DFT results

Q: What does RPA@r2SCAN give for PdLaTe in P-6m2?
A: The E_f is -1.24 eV atom⁻¹.

Task: estimate the HSE result for ZnBe3Se4 in P-43m (at 2.5 GPa) (remark: without LO-TO splitting).
Answer: maximum zone-center phonon frequency (no LO-TO splitting) 578 cm^-1

Task: estimate the GGA-PBEsol result for Cu2TaMg in P4/mmm (on the lattice of MgTaRu2).
Answer: calculated bandgap energy 0.00 eV

Task: estimate the r²SCAN result for B5N3PAs in Imm2 (+1.5% shear strain between [001] and [100]).
Answer: energy difference ΔE with respect to the unstrained lattice 1.450 meV atom⁻¹ and shear component of the stress tensor 3.719 GPa

Q: What does GGA-PBEsol give for VCu3 in Fm-3m?
A: The softest optical mode frequency at q = 0 (negative if unstable) is 183.3 cm^-1.

Q: What does r²SCAN give for ZrZn2O4 in Imma (remark: without LO-TO splitting)?
A: The maximum zone-center phonon frequency (no LO-TO splitting) is 668 cm^-1.

Q: What does r²SCAN give for LuSr2AsO6 in C2/m?
A: The electron effective mass m* is 0.41 m_0.

Q: What does SevenNet-l3i5 (machine-learned potential) give for ordered Mg0.5Zn0.5Zr2 in P4/mmm?
A: The softest optical mode frequency at q = 0 (negative if unstable) is 65.90 cm^-1.

Task: estimate the DFT-LDA result for Ga2CS in I-42d (-1.2% biaxial strain in the (100) plane).
Answer: V/N 15.5 A^3/atom

Q: What does HSE give for InGa2Zr in P4/mmm (remark: doubtful)?
A: The average v_F is 6.860 10⁵ m/s.

Task: estimate the GGA-PBEsol result for Al2NiPtTi2 in P-6m2.
Answer: product of resistivity and electron mean free path along the c direction 4.686 10⁻¹⁶ Ω m²

Task: estimate the HSE result for D022 tantalum trialuminide in I4/mmm (-1% biaxial strain in the (100) plane).
Answer: softest optical mode frequency at q = 0 (negative if unstable) 169.8 cm^-1

Task: estimate the HSE result for MoCaB4 in P6/mmm.
Answer: V/N 9.9 A^3/atom

Task: estimate the r²SCAN result for AlB2N2P in I-4m2 (at 5 GPa) (remark: doubtful: two programs disagree under PBEsol).
Answer: phonon thermal conductivity along the c-axis at 300 K 50.68 W/(m·K)

Q: What does PBEsol+D3 give for GaAl2InBAs5 in Cm (+3% biaxial strain in the (001) plane)?
A: The calculated bandgap energy is 0.53 eV.

Task: estimate the rigid-ion Morse (force field) result for Ti2Mg2SrO7 in Imm2 (-3% uniaxial strain along [100]) (remark: doubtful).
Answer: V/N 11.2 A^3/atom

Task: estimate the GGA-PBEsol result for InScS2 in P6_3/mmc (remark: doubtful: the gap is so narrow that the bands may be inverted).
Answer: electron effective mass m* 0.38 m_0

Task: estimate the r²SCAN result for GaIn2ScO6 in P-6m2 (remark: doubtful).
Answer: hole effective mass (harmonic mean over directions) 1.790 m_0

Task: estimate the r²SCAN result for SnSc2Se4 in C2/m.
Answer: lattice constant a 15.37 Å, lattice parameter b 3.937 Å, c-axis length 6.744 Å, volumetric mass density 4.686 g cm⁻³, average distance from each atom to its closest neighbor 2.717 Å and interaxial angle β in the conventional cell 114.3 deg

Q: What does HSE give for NiCuV6 in Pm-3?
A: The E_f is -0.01 eV atom⁻¹.

Task: estimate the HSE12s result for ordered Cs0.2Rb0.8I in Immm.
Answer: calculated bandgap energy 4.81 eV

Q: What does HSE give for sodium hexafluorotantalate in Fm-3m?
A: The E_f is -3.37 eV atom⁻¹.

Q: What does DFT-LDA give for NiAuSb in F-43m?
A: The calculated bandgap energy is 0.00 eV.

Q: What does GGA-PBEsol give for BaCuGe in P63/mmc?
A: The bulk elastic modulus is 52 GPa.